rVV10 gives C10H8N2S2 in P21/c (pressurized to 6 GPa) (remark: doubtful) an effective mass of electrons of 0.93 m_e.

DFT-LDA gives Cu2HgS4Ti in I-42m (remark: doubtful: the gap is so narrow that the bands may be inverted) an effective mass of electrons of 0.63 m_e.

r²SCAN+D3(BJ) gives S8W2Zr in P-3m1 (remark: doubtful) an effective mass of electrons of 0.81 m_e.

DFT (PBEsol) predicts that Al4B3P3As4 in R3m has an effective mass of electrons of 0.32 m_e.